Relaxed structures from a DFT study of a regular Al-O bond near the interface of amorphous Al2O3 on amorphous Si3N4

They can include metastable forms and reference structures, such as a clean host or a free molecule. Learned potentials proposed many of the starting structures, and made any amorphous part.

A reaction's end (Al52H2N72O78Si54), relaxed in HSE06:
258
Lattice="11 0 0 0 11 0 0 0 22.616" pbc="T T T"
Si 5.841 1.133 0.225
N 6.611 2.676 0.217
O 0.112 4.729 0.233
Si 0.874 6.188 0.151
N 4.527 4.844 0.271
N 10.735 1.919 0.41
N 0.126 10.227 0.44
O 0.013 7.515 0.506
Si 10.137 8.881 0.713
N 2.29 3.22 0.783
Si 5.998 4.195 0.756
Al 2.006 9.895 0.752
Al 8.798 2.365 0.962
O 8.61 0.561 1.104
Si 3.174 1.74 1.07
N 2.198 6.028 1.182
N 1.969 0.612 1.327
Si 3.151 4.613 1.281
Si 3.301 7.313 1.413
N 6.905 9.127 1.388
Si 0.302 0.65 1.51
N 8.766 6.043 1.661
N 6.077 0.573 1.805
N 2.481 8.679 2.023
Si 7.507 10.698 1.985
N 6.43 4.662 2.336
N 9.504 8.988 2.263
N 4.688 6.998 2.39
N 4.046 1.876 2.542
Si 5.848 8.346 2.525
Si 8.637 7.497 2.615
N 8.831 3.168 2.676
Si 8.143 4.746 2.661
Si 4.894 0.4 3.042
N 3.68 4.485 2.969
N 10.925 0.317 3.143
N 4.825 9.589 3.12
Si 5.101 5.458 3.165
N 7.079 7.481 3.345
Si 3.183 9.295 3.46
Si 9.7 10.13 3.587
N 8.095 10.783 3.634
Si 3.371 2.938 3.711
N 2.852 10.959 3.894
Si 1.334 0.844 4.05
N 1.685 2.513 3.965
N 9.457 7.212 4.049
N 0.354 4.938 4.119
Si 8.86 3.113 4.431
N 8.422 4.972 4.444
N 5.614 0.724 4.544
Si 10.142 5.826 4.687
Si 7.241 6.44 4.708
N 5.699 5.649 4.785
Si 7.219 0.445 4.969
Si 0.707 3.58 4.965
N 2.753 8.81 5.115
N 10.041 9.505 5.16
N 7.683 2.199 5.285
N 4.024 2.797 5.34
N 10.234 2.804 5.485
Si 9.327 7.981 5.59
Si 2.724 10.507 5.591
N 1.168 0.247 5.677
Si 4.895 1.4 5.892
N 7.631 7.479 6
N 10.254 6.69 6.207
N 7.212 10.314 6.335
Si 5.199 5.538 6.411
Si 10.881 10.425 6.353
N 1.496 3.741 6.5
Si 2.949 7.847 6.48
N 3.817 0.292 6.618
Si 3.165 3.45 6.683
N 4.623 7.248 6.717
Si 7.18 2.915 6.799
N 9.743 0.517 7.038
N 3.784 4.965 7.039
Si 7.186 8.677 7.084
N 6.052 1.65 7.174
Si 10.037 2.181 7.157
N 1.843 6.747 7.226
N 6.278 4.389 7.252
Si 8.37 10.701 7.533
Si 0.165 6.513 7.57
N 0.449 9.441 7.63
N 8.792 9.006 7.669
N 8.623 2.894 7.809
N 3.187 8.993 7.84
N 3.493 2.538 8.118
Si 0.876 3.937 8.123
Si 3.535 0.844 8.218
Si 2.935 5.851 8.227
Si 4.557 8.011 8.237
N 0.255 2.391 8.454
N 10.689 5.079 8.466
N 6.184 8.437 8.556
Si 10.165 8.867 8.623
Si 1.827 9.667 8.637
N 2.054 0.335 8.821
Si 6.271 1.124 8.811
N 7.618 0.053 9.036
Si 6.034 4.072 9.022
N 10.683 7.372 8.971
N 2.145 4.618 9.055
N 4.783 0.491 9.366
N 3.821 6.891 9.382
Si 8.292 3.264 9.466
N 6.706 2.563 9.56
Si 3.254 3.447 9.579
N 7.498 4.827 9.572
Si 1.183 1.556 9.666
N 4.665 4.315 9.998
Si 10.584 6.036 9.95
N 9.912 9.778 9.991
Si 6.189 8.45 10.29
N 1.599 9.162 10.274
Si 8.38 10.339 10.424
N 2.31 2.494 10.617
Al 3.068 8.13 10.691
N 9.353 3.095 10.803
O 6.295 6.758 10.84
N 4.697 9.113 10.833
Si 7.661 5.747 10.896
O 9.211 6.191 10.919
Si 4.578 10.861 10.937
N 0.261 0.855 10.95
Al 4.559 5.823 11.016
Si 0.296 10.073 10.956
O 0.711 5.925 11.073
N 7.476 9.055 11.195
Si 9.832 1.619 11.547
N 8.639 0.46 11.642
O 3.235 0.182 11.827
O 3.43 6.91 11.938
N 5.68 0.405 12.135
Al 2.644 1.798 12.286
Al 9.237 4.015 12.409
O 7.667 4.977 12.432
O 0.006 9.684 12.462
O 4.956 5.205 12.813
Al 0.939 5.821 12.773
Al 7.371 0.318 12.883
Al 7.336 8.445 12.962
O 3.995 2.774 13.09
O 9.79 2.336 13.165
O 10.571 4.713 13.259
Al 5.331 1.731 13.434
O 1.995 4.473 13.364
Al 4.867 10.186 13.428
H 1.833 10.292 13.412
Al 4.338 7.206 13.46
O 6.204 7.227 13.471
O 1.422 1.741 13.694
O 1.094 7.222 13.716
Al 9.931 9.709 13.746
Al 6.511 5.481 13.819
O 8.896 8.247 13.805
O 7.067 1.769 13.928
Al 0.641 3.385 13.926
O 4.018 8.822 13.912
O 6.661 9.829 13.896
H 2.362 10.206 13.934
Al 3.685 4.411 13.95
O 8.745 10.915 14.232
O 4.476 0.542 14.472
Al 8.815 1.712 14.826
O 3.815 6.165 14.79
Al 1.012 0.489 15.001
O 0.175 9.819 14.998
O 7.872 5.955 15.089
Al 0.84 8.173 15.07
O 5.962 4.28 15.153
Al 8.813 7.408 15.41
O 8.75 3.413 15.493
Al 7.492 10.266 15.562
O 10.522 1.256 15.687
O 0.554 3.587 15.698
O 3.391 3.68 15.665
O 10.51 7.345 15.987
O 2.328 0.128 16.119
Al 4.257 0.252 16.199
Al 7.473 4.561 16.191
Al 3.103 6.768 16.248
O 2.196 8.284 16.195
O 8.112 8.766 16.331
O 8.179 0.857 16.419
O 6.039 10.686 16.43
Al 4.956 3.461 16.503
O 1.759 5.684 16.611
Al 10.068 3.552 16.652
Al 1.98 3.929 16.698
O 4.892 1.756 16.866
Al 0.159 6.251 17.207
Al 9.936 0.791 17.338
Al 6.626 1.296 17.28
Al 2.323 9.723 17.273
O 6.823 3.183 17.357
O 9.77 5.157 17.361
O 6.793 5.664 17.565
O 3.984 10.107 17.586
O 4.152 6.818 17.657
O 9.6 2.464 17.966
O 4.552 4.144 18.096
O 9.563 10.184 18.056
Al 5.849 6.964 18.233
Al 8.208 8.949 18.224
O 1.499 3.41 18.314
O 6.362 8.6 18.297
O 0.492 0.789 18.358
O 1.335 9.256 18.606
Al 5.418 10.094 18.632
Al 6.308 4.318 18.747
O 6.708 0.377 18.831
O 0.797 6.422 18.82
O 8.961 7.429 18.823
Al 3.659 6.218 19.298
Al 10.97 10.277 19.282
Al 1.477 1.903 19.417
Al 9.182 5.754 19.381
Al 9.206 3.137 19.519
O 7.912 4.455 19.602
O 3.265 1.786 19.695
Al 4.014 3.365 19.658
O 10.338 4.453 19.778
O 5.369 6.154 19.837
Al 1.094 4.797 19.933
Al 1.265 7.81 19.862
O 2.941 4.787 19.974
O 3.077 7.714 19.996
O 8.004 9.44 20.076
O 5.698 3.42 20.194
O 4.516 10.159 20.158
Al 7.9 0.281 20.296
O 8.112 2.075 20.364
O 10.856 8.772 20.403
O 9.792 0.253 20.452
Al 9.206 8.171 20.602
O 1.405 0.522 20.701
O 1.045 3.135 20.921
Al 3.327 0.344 20.962
O 9.082 6.441 21.085
Al 7.222 3.4 21.222
O 1.136 6.304 21.161
Al 4.099 8.7 21.174
O 5.911 8.095 21.47
Al 10.938 0.51 21.699
O 6.752 0.057 21.792
Al 5.328 6.337 21.856
O 2.876 9.765 21.888
O 6.836 5.263 22.213
Al 7.058 9.238 22.184
O 8.786 3.732 22.281
O 8.868 8.773 22.281
N 4.193 1.201 22.402
Al 8.711 5.484 22.526
O 3.917 7.449 22.491
Si 0.793 3.246 22.575

A reaction's end (Al52H2N72O78Si54), relaxed in HSE06:
258
Lattice="11 0 0 0 11 0 0 0 22.616" pbc="T T T"
Si 5.84 1.133 0.225
N 6.61 2.678 0.223
O 0.114 4.73 0.24
Si 0.875 6.19 0.158
N 4.527 4.846 0.276
N 10.735 1.919 0.409
N 0.124 10.228 0.436
O 0.011 7.517 0.514
Si 10.132 8.883 0.702
N 2.29 3.216 0.791
Si 5.998 4.196 0.758
Al 2.003 9.891 0.757
Al 8.797 2.361 0.951
O 8.614 0.557 1.1
Si 3.173 1.734 1.073
N 2.199 6.026 1.189
N 1.967 0.609 1.333
Si 3.151 4.61 1.284
Si 3.306 7.31 1.413
N 6.903 9.125 1.383
Si 0.298 0.649 1.506
N 8.776 6.033 1.649
N 6.084 0.568 1.804
N 2.486 8.675 2.026
Si 7.513 10.69 1.98
N 6.437 4.659 2.337
N 9.5 8.989 2.254
N 4.694 6.993 2.391
N 4.051 1.862 2.545
Si 5.86 8.337 2.522
Si 8.66 7.483 2.608
N 8.839 3.162 2.67
Si 8.152 4.74 2.651
Si 4.904 0.389 3.038
N 3.685 4.474 2.972
N 10.925 0.312 3.142
N 4.832 9.577 3.125
Si 5.103 5.452 3.16
N 7.099 7.466 3.335
Si 3.19 9.284 3.463
Si 9.705 10.123 3.583
N 8.1 10.774 3.631
Si 3.378 2.925 3.711
N 2.85 10.946 3.895
Si 1.335 0.83 4.047
N 1.692 2.498 3.966
N 9.509 7.204 4.027
N 0.374 4.923 4.13
Si 8.871 3.103 4.423
N 8.435 4.969 4.436
N 5.619 0.705 4.544
Si 10.157 5.812 4.684
Si 7.243 6.423 4.696
N 5.701 5.644 4.78
Si 7.227 0.438 4.965
Si 0.718 3.558 4.966
N 2.751 8.803 5.124
N 10.053 9.496 5.159
N 7.689 2.193 5.273
N 4.032 2.778 5.34
N 10.244 2.787 5.484
Si 9.348 7.965 5.564
Si 2.722 10.499 5.587
N 1.168 0.238 5.682
Si 4.899 1.38 5.89
N 7.655 7.469 5.97
N 10.258 6.678 6.212
N 7.227 10.304 6.33
Si 5.197 5.536 6.402
Si 10.886 10.41 6.36
N 1.507 3.704 6.504
Si 2.944 7.843 6.491
N 3.809 0.283 6.619
Si 3.178 3.424 6.684
N 4.608 7.242 6.714
Si 7.187 2.909 6.787
N 9.754 0.502 7.047
N 3.785 4.947 7.021
Si 7.21 8.66 7.056
N 6.061 1.642 7.16
Si 10.053 2.165 7.16
N 6.282 4.388 7.24
N 1.84 6.738 7.238
Si 8.377 10.689 7.537
Si 0.166 6.502 7.576
N 8.804 8.993 7.662
N 0.458 9.429 7.655
N 8.639 2.89 7.791
N 3.183 8.984 7.867
N 3.506 2.52 8.131
Si 0.899 3.905 8.12
Si 3.545 0.826 8.225
Si 2.945 5.828 8.212
Si 4.571 8.005 8.242
N 0.268 2.373 8.482
N 10.72 5.059 8.463
N 6.224 8.381 8.506
Si 10.16 8.847 8.628
Si 1.833 9.686 8.655
Si 6.277 1.119 8.8
N 2.067 0.346 8.878
N 7.627 0.053 9.035
Si 6.044 4.071 9.007
N 10.669 7.348 9.007
N 2.162 4.596 9.052
N 4.804 0.444 9.329
Si 8.302 3.248 9.445
N 3.836 6.848 9.356
N 6.716 2.566 9.528
N 7.52 4.824 9.549
Si 3.276 3.433 9.585
Si 1.179 1.559 9.738
N 4.683 4.302 10.002
Si 10.654 5.981 9.952
N 9.896 9.775 9.979
Si 6.24 8.39 10.235
N 1.64 9.224 10.343
Si 8.362 10.332 10.435
Al 3.101 8.064 10.634
N 2.33 2.507 10.676
N 4.737 9.039 10.691
N 9.36 3.067 10.784
O 6.324 6.729 10.821
Si 7.657 5.712 10.895
Si 4.748 10.767 10.897
N 0.219 0.843 10.988
Al 4.583 5.795 11.048
O 9.297 5.929 10.997
Si 0.224 10.063 10.989
O 0.766 5.899 11.087
N 7.489 9.016 11.164
H 2.528 10.386 11.173
Si 9.772 1.605 11.579
N 8.611 0.421 11.686
O 3.229 10.894 11.696
O 3.454 6.909 11.919
N 5.687 0.544 12
Al 9.329 4.221 12.223
O 7.67 5.002 12.437
Al 2.455 2.751 12.502
O 10.95 9.577 12.458
O 5.02 5.24 12.794
Al 1.054 5.725 12.787
Al 7.263 0.276 12.886
Al 7.279 8.509 12.977
O 2.271 4.467 13.094
O 9.674 2.344 13.194
O 4.091 2.855 13.199
O 10.679 4.606 13.254
Al 5.266 1.616 13.402
Al 4.325 7.28 13.449
O 6.163 7.28 13.486
Al 3.415 10.388 13.453
H 1.845 10.633 13.649
O 1.354 1.968 13.734
Al 6.523 5.539 13.807
O 1.138 7.102 13.771
O 8.876 8.233 13.791
Al 9.898 9.711 13.766
O 3.787 8.827 13.864
O 6.728 9.865 13.888
O 6.974 1.703 14.006
Al 3.844 4.496 14.035
Al 0.07 3.095 14.188
O 8.788 10.953 14.275
O 4.278 0.54 14.424
Al 8.668 1.709 14.83
O 3.848 6.22 14.796
Al 1.07 0.461 14.915
Al 0.84 8.156 15.046
O 0.166 9.798 14.999
O 7.854 5.967 15.085
O 5.889 4.341 15.15
Al 8.795 7.431 15.399
O 8.741 3.439 15.512
Al 7.459 10.257 15.5
O 10.573 1.349 15.598
O 3.353 3.746 15.696
O 0.439 3.732 15.797
O 10.492 7.341 15.971
O 2.315 0.137 16.137
Al 4.259 0.246 16.176
Al 7.405 4.59 16.179
O 2.174 8.296 16.206
Al 3.102 6.798 16.254
O 8.096 8.78 16.329
O 8.192 0.888 16.44
O 6.033 10.731 16.389
Al 4.915 3.47 16.52
O 1.758 5.729 16.647
Al 1.936 3.973 16.712
O 4.866 1.765 16.839
Al 9.979 3.639 16.766
Al 0.148 6.295 17.218
Al 9.952 0.825 17.288
Al 6.61 1.3 17.259
O 6.791 3.202 17.332
Al 2.313 9.737 17.274
O 9.714 5.239 17.446
O 6.778 5.678 17.569
O 3.989 10.1 17.57
O 4.153 6.835 17.663
O 9.583 2.475 18.003
O 9.569 10.214 18.032
O 4.543 4.157 18.115
Al 5.847 6.986 18.241
Al 8.208 8.978 18.205
O 0.492 0.815 18.337
O 1.494 3.439 18.335
O 6.357 8.623 18.296
O 1.335 9.276 18.616
Al 5.404 10.104 18.636
O 6.686 0.393 18.821
Al 6.301 4.327 18.752
O 0.764 6.443 18.84
O 8.945 7.458 18.826
Al 9.185 5.762 19.349
Al 3.656 6.226 19.298
Al 10.96 10.301 19.265
Al 1.475 1.916 19.413
Al 9.207 3.134 19.575
O 7.907 4.454 19.603
O 3.261 1.797 19.7
Al 4.003 3.38 19.671
O 10.335 4.454 19.8
O 5.366 6.165 19.843
Al 1.089 4.808 19.943
Al 1.256 7.831 19.869
O 2.936 4.805 19.99
O 3.07 7.721 19.998
O 8.002 9.464 20.069
O 5.688 3.433 20.203
O 4.503 10.166 20.158
Al 7.887 0.291 20.286
O 9.789 0.282 20.44
O 8.086 2.077 20.381
O 10.845 8.796 20.403
Al 9.197 8.18 20.585
O 1.401 0.528 20.692
O 1.049 3.139 20.929
Al 3.318 0.349 20.962
O 9.08 6.446 21.07
Al 7.205 3.411 21.224
O 1.135 6.314 21.171
Al 4.092 8.705 21.174
O 5.907 8.103 21.465
Al 10.936 0.509 21.692
O 6.745 0.06 21.791
Al 5.327 6.34 21.849
O 2.869 9.768 21.891
O 6.835 5.262 22.212
Al 7.055 9.242 22.178
O 8.787 3.731 22.269
O 8.864 8.774 22.272
N 4.191 1.2 22.405
Al 8.717 5.485 22.508
O 3.919 7.45 22.493
Si 0.794 3.247 22.579
